[PBEsol] In4TeSeS2 (space group #6), biaxial ε_∥ = -2.25%, (001) plane: volume = 25 Å³ per atom
[optB88-vdW] LiAgAuSn (space group #216): density of states within about 0.2 eV of the Fermi level = 0.230 states/eV per atom